Calculated properties

## VN (100)/CaS (100) stack
r2SCAN+rVV10 with HSE06 band edges results
remark: this method failed a lab check: a barrier's change between two metals on one substrate
Schottky barrier Φn: 1.00 eV
Schottky barrier Φp: 2.39 eV

## rhombohedral InSe (0001) grown on NdOCl (001)
r2SCAN+rVV10 results
work of separation: 0.192 J m⁻²
smallest cross-interface atomic separation: 3.52 Å
interface dipole: -0.0349 eV